First-principles data

Pb3S2Se [Cmmm]; DFT-PBEsol (remark: doubtful: it includes the strain energy of another functional's geometry); energy difference ΔE with respect to the Imm2 ordered configuration: 0.189 meV per atom
ZrTaNbN₃ [C2/c]; PET-MAD-S 1.6 (machine-learned potential) (remark: doubtful: the cells may differ in a second way, such as a distortion that only some of them made, so their differences needn't come from the stated change); energy difference ΔE with respect to the Imm2 ordered configuration: -17.55 meV per atom
ordered Ba₀.₅Sr₀.₅ZrO₃ [P4/mmm], P4/mmm chemical order, 33% hetero-pairs; DFT-PBE (remark: doubtful: the cells may differ in a second way, such as a distortion that only some of them made, so their differences needn't come from the stated change); energy difference ΔE with respect to the Imm2 ordered configuration: 9.941 meV per atom
Ga₂AlN₃ [Cc]; MACE-MPA-0 (machine-learned potential); energy difference ΔE with respect to the Imm2 ordered configuration: -0.203 meV per atom
Al2GaP3 [Cm]; PET-OMat-S (machine-learned potential); energy difference ΔE with respect to the Imm2 ordered configuration: -0.331 meV per atom
Ga₃PAs₂ [Cc]; GFN1-xTB (tight binding); energy difference ΔE with respect to the Imm2 ordered configuration: -0.204 meV per atom
ordered Ba₀.₅Sr₀.₅RuO₃ [Pmma], Pmma chemical order, 67% hetero-pairs; DFT-PBEsol; energy difference ΔE with respect to the Imm2 ordered configuration: 13.60 meV per atom
Pb2ZrSnO6 [Amm2]; DFT-r2SCAN; energy difference ΔE with respect to the Imm2 ordered configuration: 16.03 meV per atom
Ga₃AsSb₂ [Cm], ordered Cm structure; PET-MAD-S 1.6 (machine-learned potential); energy difference ΔE with respect to the Imm2 ordered configuration: 0.000 meV per atom
TiWAl₂Co₂ [P4̄m2]; EAM (force field); energy difference ΔE with respect to the Imm2 ordered configuration: -29.07 meV per atom
In₂GaP₃ [Cm], ordered P1 structure; MACE-MPA-0 (machine-learned potential); energy difference ΔE with respect to the Imm2 ordered configuration: 8.713 meV per atom
Al3PAs2 [Cm]; PBE+D3 (remark: doubtful: it includes the strain energy of another functional's geometry); energy difference ΔE with respect to the Imm2 ordered configuration: 2.068 meV per atom
ordered Ta₀.₅Nb₀.₅N [C2]; DFT (LDA) (remark: doubtful: it includes the strain energy of another functional's geometry); energy difference ΔE with respect to the Imm2 ordered configuration: -1.126 meV per atom
Ga2AlP3 [Cm]; DFT-PBEsol; energy difference ΔE with respect to the Imm2 ordered configuration: -0.231 meV per atom
Al₃P₂As [Cm]; r2SCAN+rVV10 (remark: doubtful: it includes the strain energy of another functional's geometry); energy difference ΔE with respect to the Imm2 ordered configuration: 1.721 meV per atom
MgZn₂S₃ [Cm], ordered Cm structure; PET-OMat-S (machine-learned potential); energy difference ΔE with respect to the Imm2 ordered configuration: 2.604 meV per atom
BaSrTi2O6 [Amm2]; DFT-PBE; energy difference ΔE with respect to the Imm2 ordered configuration: -5.184 meV per atom
Zn₃S₂Se [Cc]; DFT (LDA); energy difference ΔE with respect to the Imm2 ordered configuration: -0.454 meV per atom
Ta3NbN4 [C2/m]; DFT-PBE (remark: doubtful: it includes the strain energy of another functional's geometry); energy difference ΔE with respect to the Imm2 ordered configuration: -0.349 meV per atom
SrCaSn2O6 [Pmma], Pmma order with 33% unlike pairs; DFT (LDA); energy difference ΔE with respect to the Imm2 ordered configuration: 3.746 meV per atom